DFT results

| compound | system | functional | remark | result |
|---|---|---|---|---|
| the gas-phase reaction B(CH2Ph)Cl2 → BCl2 + CH2Ph | - | ωB97M(2)//PBE0-D3(BJ) | not checked against measurements | enthalpy of bond dissociation at 298 K 392.9 kJ mol⁻¹ |
| gas-phase reaction MoCl5(SH) → MoCl5 + SH | - | r2SCAN-D4//PBE0-D3(BJ) | not checked against measurements | enthalpy of bond dissociation at 298 K 101.6 kJ mol⁻¹ |
| gas-phase reaction AgCl(thf) → AgCl + THF | thf: tetrahydrofuran | r2SCAN-D4//PBE0-D3(BJ) | not checked against measurements | enthalpy of bond dissociation at 298 K 102.6 kJ mol⁻¹ |
| the gas-phase reaction BH2F → BHF + H | - | ωB97M-V//PBE0-D3(BJ) | not checked against measurements | enthalpy of bond dissociation at 298 K 441.2 kJ mol⁻¹; reaction free energy at 298 K and 1 bar 405 kJ mol⁻¹; reaction free energy at 500 K and 1 bar 380 kJ mol⁻¹; reaction free energy at 700 K and 1 bar 354 kJ mol⁻¹ |